Calculated properties

| Formula | Space group | Case | Theory | Ionization potential (IP) [eV] |
|---|---|---|---|---|
| IrAsTe | P2_1/c | (0 0 1) surface, 9.3-Å-thick slab | HSE | 5.08 |
| BaGaAlTe4 | - | (100) film, about 8 Å thick (on the ordered crystal's own axes) | TASK | 5.74 |
| TaCuRb2Se4 | Fddd | (0 1 0) surface, 6.9-Å-thick slab | HSE | 4.92 |
| SnZrS4 | - | 2D sheet | GGA-PBEsol | 6.58 |
| radium oxide | P6_3/mmc | (11-20) surface, 3.9-Å-thick slab | r2SCAN+SOC | 2.30 |
| BiCaLi | Pnma | (1 0 0) surface, 7.7-Å-thick slab | GGA-PBEsol | 3.55 |
| AlGaSrS4 | P4/nbm | (1 0 0) surface, 11.0-Å-thick slab | LAK | 6.79 |
| SnGe3S2Se2 | R3m | (11-20) surface, 3.9-Å-thick slab | r²SCAN | 5.09 |